DFT results

With r2SCAN, we obtain for CoTe2 (#164) an a-axis resistivity at 300 K of 22 micro-ohm cm and a c-axis resistivity at 300 K of 52 micro-ohm cm.
With r2SCAN, we obtain for Hf2PdSb3 (P-4m2) an a-axis resistivity at 300 K of 30 micro-ohm cm and a c-axis resistivity at 300 K of 230 micro-ohm cm.
With r2SCAN, we obtain for La2InGe2 (#127) an a-axis resistivity at 300 K of 94 micro-ohm cm and a c-axis resistivity at 300 K of 38 micro-ohm cm.
Calculations on SrIrGe3 (#107) with r2SCAN yield an a-axis resistivity at 300 K of 33 micro-ohm cm and a c-axis resistivity at 300 K of 22 micro-ohm cm.
With r2SCAN, we obtain for Sc5Si3 (#193) an a-axis resistivity at 300 K of 87 micro-ohm cm and a c-axis resistivity at 300 K of 110 micro-ohm cm. When Sc5Si3 (P63/mcm) is measured, the resistivity is 143 μΩ cm (293 K).
Calculations on TaGa2Al (I-4m2) with PBEsol+SOC yield an a-axis resistivity at 300 K of 26 micro-ohm cm and a c-axis resistivity at 300 K of 51 micro-ohm cm.
Calculations on Sc4GeTe3 (Cmmm) with PBEsol+SOC yield an a-axis resistivity at 300 K of 35 micro-ohm cm, an electrical resistivity along the b axis at 300 K of 33 micro-ohm cm and a c-axis resistivity at 300 K of 28 micro-ohm cm.
Calculations on CaAu (Cmcm) with PBEsol+SOC yield an a-axis resistivity at 300 K of 25 micro-ohm cm, an electrical resistivity along the b axis at 300 K of 22 micro-ohm cm and a c-axis resistivity at 300 K of 12 micro-ohm cm.
Calculations on FePd8 (I4/mmm) with PBEsol yield an a-axis resistivity at 300 K of 6.3 micro-ohm cm and a c-axis resistivity at 300 K of 5.7 micro-ohm cm.
Calculations on PrAuIn (#189) with r2SCAN yield an a-axis resistivity at 300 K of 78 micro-ohm cm and a c-axis resistivity at 300 K of 28 micro-ohm cm.
Calculations on LaZnSn (#194) with r2SCAN yield an a-axis resistivity at 300 K of 47 micro-ohm cm and a c-axis resistivity at 300 K of 100 micro-ohm cm.
With r2SCAN, we obtain for In3Se4 (R-3m) an a-axis resistivity at 300 K of 71 micro-ohm cm and a c-axis resistivity at 300 K of 520 micro-ohm cm.